DFT results

Calculations on the (100) surface of tetragonal CoPtCu2 (I4/mmm, #139) (7.3 Å thick) with r2SCAN meta-GGA yield a net spin moment of 0.56 μB per atom.